Calculated properties

Q: What does LAK on r²SCAN geometries give for a Zn atom (bonded to 4 O; 3.51 Å from the defect) at an O vacancy (charge +2; the missing O was bonded to 1 Ga and 2 Zn; nearest metals Zn at 2.2 Å, Ga at 2.5 Å, Zn at 2.8 Å, Ga at 3.1 Å and Ga at 3.5 Å) in InGaZnO4 in the amorphous state (remark: such values missed their lab check; a learned potential made the glass)?
A: The ⁶⁷Zn C_Q is 23.1 MHz.